Calculations on Ba3Ge4 in Immm with PBEsol+D3(BJ) (remark: doubtful: it includes the strain energy of another functional's geometry) yield a formation energy of -0.6 eV/atom.

With DFT (LDA), we obtain for Co2Ni5Pt2 in C2/m, no. 12 (remark: doubtful: it includes the strain energy of another functional's geometry) a formation energy of 0.0 eV/atom.

Calculations on Au2CuLa4Ru in Pmm2, no. 25 with DFT-r2SCAN yield a formation energy of -0.6 eV/atom.

With DFT-HSE06, we obtain for Ba2CaO6Ru in Fm-3m, no. 225 (remark: not the ground state) a formation energy of -2.2 eV/atom.